formula	case	method	remark	result
the aqueous cleavage of the Si-O bond of Si(CH3)3-OSi(OH)3 (a cluster model of a silylated oxide or low-k film) by HO2⁻ (keeping its O-O bond)	3 further explicit waters, etchant at 1 mol/L, associative path	LC-ωPBE-D3(BJ)/SMD//B3LYP-D4	this method missed its lab check	effective activation Gibbs energy at 25 °C (maximum rise above the lowest preceding minimum, reactants included) 82.9 kJ/mol; log10 of the per-bond transition state theory rate in s⁻¹ at 25 °C in 1 M etchant -1.7
clean tungsten (110) surface	reaction [C2H3O2]* + HfCp2Cl2 → Cl* + [C2H3O2]Hf(C5H5)2Cl* (HfCp2Cl2 = dichlorobis(cyclopentadienyl)hafnium) at a full inhibitor layer of acetic acid (bound by AcOH → C2H3O2* + ½ H2; 7.4 per nm²), 1.48 nm² supercell, gas pressure 10 Pa	transition-state theory on optB88-vdW//r2SCAN+rVV10	not checked against measurements; from a constrained structure, not a true saddle; with estimated vibrations	Ea(from adsorbed state, 250 °C) in the Arrhenius rate law 5.43 eV; lg(k/s⁻¹) for the reaction starting from the adsorbed state, 250 °C -40.3; log10 of the reaction probability at 250 °C -52.7
underdense amorphous InGaZnO4 of density 5.53 g/cm³	Ga atom (bonded to 4 O; 3.93 Å from the defect) at an O vacancy (charge +2; the missing O was bonded to 1 In, 1 Ga and 1 Zn; nearest metals Zn at 2.4 Å, In at 2.5 Å, Ga at 2.7 Å, Zn at 3.0 Å and In at 3.2 Å)	r²SCAN	not checked against measurements; a learned potential made the glass; without the cell's charged background, about 0.2 eV higher per unit of positive charge; with the core hole its sign may differ	initial-state ΔBE(Ga 1s) vs. the Ga mean in the defect-free film 0.56 eV; initial-state chemical shift of the Ga 1s XPS binding energy from the same atom's defect-free value 0.42 eV
amorphous oxide of Ga and Zn in the atomic ratio 5:1	Ga atom (neighbours O at 1.82, 1.86, 1.89 and 1.89 Å; nearest metal Ga at 3.08 Å; 3.97 Å from the defect) at an O vacancy (charge +1; the missing O was bonded to 3 Ga and 1 Zn; nearest metals Ga at 1.6 Å, Ga at 1.9 Å, Zn at 2.6 Å, Ga at 2.8 Å and Ga at 3.6 Å)	r²SCAN	a learned potential made the glass; this form is never the stable one in HSE06	local s spin magnetization inside the PAW sphere 0.004 electrons; p-projected spin density integrated over the atomic PAW sphere 0.004 electrons; spin-up minus spin-down d occupation in the atom's PAW sphere 0.001 electrons
the gas-phase dissociative ionization e⁻ + LaOF → LaO + F⁺ + 2 e⁻	-	ωB97M-V//ωB97X-D3(BJ)	not checked against measurements	reaction threshold energy from thermochemistry at 0 K 23.63 eV
In-Ga-Zn oxide (amorphous, 3:1:2 metal atomic ratio)	O atom (bonded to 2 In and 1 Zn; to 4 In without the defect; 1.78 Å from the defect) at an O vacancy (charge +2; the missing O was bonded to 3 In and 1 Zn; nearest metals Zn at 1.9 Å, In at 1.9 Å, In at 2.6 Å, In at 2.9 Å and In at 3.0 Å)	r²SCAN	not checked against measurements; a learned potential made the glass; without the cell's charged background, about 0.2 eV higher per unit of positive charge; with the core hole its sign may differ	initial-state ΔBE(O 1s) vs. the O mean in the defect-free film -0.10 eV; initial-state chemical shift of the O 1s XPS binding energy from the same atom's defect-free value 0.28 eV
aminated monoclinic HfO2(001) (bridging NH2: 3.8 nm⁻², bridging OH: 3.8 nm⁻²)	N atom (in C6H18HfN3; bonded to 2 C and Hf, and to Hf of the surface) of the adsorbed product of the step N-H* + Hf(NMe2)4 → N-Hf(NMe2)3* + HNMe2, at a coverage of 0.95/nm²	r2SCAN on r2SCAN+rVV10 geometries	the surface is metastable, as it has a lower form; the product may have lower forms	Bader effective charge of nitrogen in the ground state -1.25 e; atoms-in-molecules (AIM) charge on N with the core vacancy present and its charge counted -1.19 e; screening electrons gained by the adsorbate with the core hole (Bader count, which overstates charge transfer) 0.21
Si(111) with a full layer of H, one on each top Si atom	etch step H2O2(g) → H2O (near the surface, with no covalent bond to it) + O (on its neighbour Si and the site's own Si), with the surface's Si-Si (the named bond) parted (the first reaction of H2O2 near the Si-Si back bond of (*Si)3SiH), 1.15 nm^2 surface supercell	rev-vdW-DF2//r2SCAN+rVV10	r2SCAN+rVV10 missed its lab check on barriers; a structure isn't fully relaxed; another bond may react more easily	forward activation barrier starting from the adsorbed reactant 0.80 eV; ETS − E_separated reactants 0.63 eV; reverse activation barrier, Ea,rev 4.91 eV; Ea,overall (largest rise from any state to a later one) 0.80 eV
intermediate 1 in the scission of the Si-Sn bond of SiGeSn (cluster model SiH3-SnH3) by the HF2⁻ anion in an aqueous medium	3 further explicit waters, etchant at 1 mol/L, associative path; at this point: adduct	B3LYP-D4/C-PCM	-	silicon–tin separation along the bond to the leaving group 3.139 Å; new-bond length d(Si–F) 1.706 Å; angle between the newly bound group and the leaving group at the reaction center 178 degrees
H-saturated Ge(100)-2×1 (two H per dimer, one on each Ge)	band of the antisymmetric C-H stretch of CH3 bonded to N (6 modes per cell) at the reacting site after the step Ge-H* + Hf(NEtMe)4 → Ge-Hf(NEtMe)3* + HNEtMe, supercell cross-section 1.3 nm²	rev-vdW-DF2	the product may have lower forms	intensity-weighted ⟨ν̃_harm⟩ 2900 cm⁻¹
clean TiN(100) vs. amorphous Si3N4 (4.3 NH2/nm², 4.3 NH/nm²)	initial uptake of tricarbonyl(1,3-cyclohexadiene)ruthenium after the inhibitor acetylacetone (enol) (100 Pa; a layer with a one-molecule gap in each cell wherever it stays), precursor partial pressure 10 Pa	transition-state theory on rev-vdW-DF2//r2SCAN+rVV10 (no better than guessing on published processes)	this method missed its lab check on sticking probabilities; first steps on ideal surfaces, not a film's selectivity; one patch of a glass that a learned potential made; the slab has a lower form; this approach missed its lab check on selectivity; uptake on TiN(100) may be too low	log₁₀(r(TiN(100))/r(Si3N4)), T = 150 °C -11.8; log₁₀(r(TiN(100))/r(Si3N4)), T = 250 °C -9.7; log₁₀(r(TiN(100))/r(Si3N4)), T = 350 °C -8.3
amorphous SiO2 with 4.1 OH per nm²	reaction OH* + triazole → C2H2N3* + H2O (triazole = 1,2,4-triazole), 1.45 nm² cell	r2SCAN+rVV10	this method missed its lab check on barriers; one patch of a glass that a learned potential made; the slab has a lower form	ETS − EIS, with the adsorbed state as initial state (IS) 1.36 eV; energy of the transition state with respect to the separated reactants 0.11 eV
AlH(CH3) adsorbed on Al-terminated θ-CuAl2(001) precovered with 2.2 hfac per nm²	1.83 nm² cell, hfac: hexafluoroacetylacetonate	r2SCAN+rVV10//rev-vdW-DF2	the same calculation in rev-vdW-DF2 missed its lab check on clean surfaces; the layer rearranges into a lower form than its reference; the search may have missed a lower arrangement of the layer; the clean surface's cell may differ in width	ΔΔE_ads vs. clean surface (positive = weaker binding) -0.22 eV
homogeneous gas reaction MoOCl3 + SiCl2 → MoO(SiCl3)Cl2 (bond insertion)	-	PW6B95-D3(BJ)//ωB97X-D3(BJ)	the same calculation in ωB97M-V missed its lab check on activation energies	transition-state enthalpy at 298 K (relative to the separated reactants, doublet path, step 2 of 2) -129.1 kJ/mol
amorphous Si3N4 surface with 4.3 NH2 nm⁻² and 4.3 NH nm⁻²	reaction N-H* + Hf(MeCp)2Me2 → N-Hf(MeCp)2Me* + CH4 (Hf(MeCp)2Me2 = dimethylbis(methylcyclopentadienyl)hafnium) at a full inhibitor layer of acetylacetone (enol) (bound by Hacac + NH2* → C5H7O2* + NH3; 3.4 per nm²), 1.16 nm² supercell, gas pressure 10 Pa	transition-state theory on ωB97M-V//r2SCAN+rVV10	not checked against measurements; from a constrained structure, not a true saddle; its edge-sharing tetrahedra may be unusually reactive; one patch of a glass that a learned potential made; the final products' energy is unknown; the slab has a lower form; with estimated vibrations	log10(net TOF / s⁻¹) at 150 °C, without competing reactions -96.0; log10(net TOF / s⁻¹) at 250 °C, without competing reactions -78.3; log10(net TOF / s⁻¹) at 350 °C, without competing reactions -66.2
initially clean InP(110) after adsorption of 5.4 F atoms per nm²	removal of one surface atom as PF3(g), 1.47 nm^2 surface supercell	HSE06//r2SCAN+rVV10	not checked against measurements; a rebuilt layer, which a real surface needn't reach; an upper bound	ΔE_removal at the most favorable site found, with any ligands drawn from the surface 3.45 eV